First-principles data

Hf6NiAs2 [P-62m] by HSE06 → volume per atom 18.8 Å³/atom
Sc2S3 [Fddd], -0.8% [001] uniaxial strain by PBEsol → volume per atom 20.4 Å³/atom